First-principles data

formula; symmetry; system; theory; remark; result
GeSi3; P-4m2; Br dopant on a Ge site (BrGe), an ordered alloy; HSE; "a charge may not be stable; this method missed its lab check on levels"; "zero phonon line (electron capture at charge +2) 0.68 eV; relaxation energy (electron capture at charge +2) 0.02 eV; emission peak if radiative (electron capture at charge +2) 0.66 eV; emission width at 300 K (electron capture at charge +2) 0.08 eV"
pair of neutral Cl and I atoms in vacuum; -; lowest electronic state found, relative to the separate atoms; scalar-relativistic Hartree-Fock; not checked against measurements; "interaction energy (0.25 Å apart) 9384.7 eV; interaction energy (0.3 Å apart) 6252.7 eV; interaction energy (0.35 Å apart) 4227.3 eV; interaction energy (0.4 Å apart) 2972.3 eV; interaction energy (0.45 Å apart) 2166.6 eV; interaction energy (0.5 Å apart) 1630.6 eV"
the reaction AlH2(iPr-amd)* → AlH(iPr-amd)* + H* on Co(0001); -; iPr-amd: N,N'-diisopropylacetamidinate; harmonic transition-state theory on rev-vdW-DF2; this method missed its lab check on barriers; "log10 of the forward rate constant in s⁻¹ (200 °C) 11.9; log10 of the forward rate constant in s⁻¹ (300 °C) 12.0; log10 of the forward rate constant in s⁻¹ (400 °C) 12.0; log10 of the reaction probability per collision from the gas (300 °C) 0.0"
clean Mo(110); -; "C atom (bonded to 3 H and Si; one of 3 alike) of intact adsorbed SiMe3(OEt), coverage 0.89 per nm²"; r2SCAN+rVV10; -; "bond length C-H 1.09 Å; bond length C-Si 1.87 Å; height above the adsorbate-free surface's top heavy atom 5.2 Å"
Ca-Zr co-doped wurtzite AlN with 4.17% Ca and 4.17% Zr on the cation sites; -; stress-free, one quasi-random Al44Ca2Zr2N48 cell; HSE; -; "static permittivity perpendicular to c (at fixed strain) 8.25; static permittivity along c (at fixed strain) 10.28"
gas-phase reaction Si(CH3)3(NHSi(CH3)3) + Si(NH2)4 → Si(CH3)3(NH2) + Si(CH3)3(NHSi(NH2)3); -; "second reactant: a molecular model of an amino group; surface modeled: silicon nitride"; ωB97X-D3(BJ); -; "reaction entropy at 298 K and 1 bar 22.5 J/(mol K); zero-point contribution to the reaction enthalpy -1.1 kJ/mol"
SnH(AsH3)⁻ formation by gas-phase elimination of atomic H from SnH2(AsH3)⁻; -; -; ωB97M-V//ωB97X-D3(BJ); not checked against measurements; dissociation energy at 0 K 2.64 eV
reaction ZrCl3(NH2)⁺(g) → ZrCl3(g) + NH2⁺(g); -; -; ωB97M-V//ωB97X-D3(BJ); not checked against measurements; dissociation energy at 0 K 5.57 eV
fluorine-on-oxygen substitutional defect in InGaZnO4 (amorphous, low density, 5.53 g/cm³); -; at an O site originally bonded to Ga at 1.90 Å, Zn at 2.02 Å, In at 2.11 Å, Zn at 2.12 Å, Fermi level at the conduction band minimum, against ½F2 and ½O2; HISS; "a learned potential made the glass; not checked against measurements; one site in one model"; formation energy (charge +1) -0.48 eV
MgO; Fm-3m; primary knock-on oxygen atom, bonded to 6 Mg, 184-atom cell at 0 K, kicked about 3° off [111], 53° from pointing at a bonded neighbour, on a line that passes 0.2 Å from the Mg atom 3.6 Å ahead; r2SCAN molecular dynamics; "this method missed its lab check in oxides; from the kinematics of one head-on collision with a free atom"; "minimum H ion energy to give the threshold recoil (for any lasting damage) 289 eV; minimum He ion energy to give the threshold recoil (for any lasting damage) 101 eV; minimum B ion energy to give the threshold recoil (for any lasting damage) 67.0 eV; minimum F ion energy to give the threshold recoil (for any lasting damage) 65.0 eV; minimum Ar ion energy to give the threshold recoil (for any lasting damage) 79.0 eV; minimum As ion energy to give the threshold recoil (for any lasting damage) 111 eV"
monoclinic P21/c Hf0.5Zr0.5O2 with 6.25% Sn substitution on the cation sublattice and 1.56% uncompensated vacancies on the O sublattice; -; stress-free, one quasi-random Hf15Zr15Sn2O63 cell; r2SCAN+rVV10; -; "effective coordination number of Sn 5.5; mean bond length of Sn 2.174 Å; effective coordination number of Hf 6.7; mean bond length of Hf 2.127 Å; effective coordination number of Zr 6.6; mean bond length of Zr 2.136 Å"
adsorbate-free Ru(0001) against model SiOCH (methylated a-SiO2, 2.8 Si-bound CH3 and 1.4 OH per square nanometre); -; "initial uptake of bis(ethylcyclopentadienyl)ruthenium after the inhibitor benzotriazole (100 Pa; a layer with a one-molecule gap in each cell wherever it stays), precursor at 10 Pa"; transition-state theory on rev-vdW-DF2//r2SCAN+rVV10 (no better than guessing on published processes); "this method missed its lab check on sticking probabilities; first steps on ideal surfaces, not a film's selectivity; one patch of a glass that a learned potential made; the limits are for a further step that takes 1 s or no time; the slab may have a lower form; this approach missed its lab check on selectivity; uptake on Ru(0001) may be too high; uptake on SiOCH may be too high"; "lower limit of log10 of the uptake rate on Ru(0001) over that on SiOCH (150 °C) 19.1; upper limit of log10 of the uptake rate on Ru(0001) over that on SiOCH (150 °C) 22.0"
interstitial H in amorphous In-Ga-Zn oxide (In:Ga:Zn = 1:3:6); -; 154-atom sample no. 3, Fermi level at the conduction band minimum, against ½H2; HISS; "a learned potential made the glass; not checked against measurements"; "formation energy at the most stable site (charge +1) -0.41 eV; formation energy at the most stable site (charge -1, counting only the hydride at -1) -0.04 eV; formation energy at the most stable site (charge -1, as a hydroxyl beside two trapped electrons) 0.34 eV"
zircon-type HfSiO4; -; Zn dopant on a Hf site (ZnHf), in its lowest form at each charge; DD-r2SCAN; not checked against measurements; "relaxation volume (charge 0) 1.9 Å³; slope of the formation energy with tensile biaxial strain in the (001) plane (charge 0) 52 meV/%; slope of the formation energy with tensile strain under uniaxial stress along [100] (charge 0, minimum over orientations) -13 meV/%; slope of the formation energy with tensile strain under uniaxial stress along [100] (charge 0, maximum over orientations) 62 meV/%"
HfO2; Pca21; H dopant on an O site (HO), on the 4a site with 4 Hf + 3 O neighbours at a mean 2.33 Å; r2SCAN with HSE06 band edges; "the carriers may be the host's own; a further charge may be stable; this method missed its lab check"; "highest stable charge 1 e; lowest stable charge -1 e"
gaseous Ti(SiH3)4; -; name: tetrakis(silyl)titanium; ωB97M-V//ωB97X-D3(BJ); -; "Si 3p share of the orbital emptied by vertical ionization 48 %; Ti 3d share of the orbital emptied by vertical ionization 36 %; H 1s share of the orbital emptied by vertical ionization 7 %; Si 3s share of the orbital emptied by vertical ionization 5 %; share of the orbital emptied by vertical ionization that lies outside the free atoms' occupied shells 5 %; root-mean-square radius of the orbital emptied by vertical ionization 2.2 Å"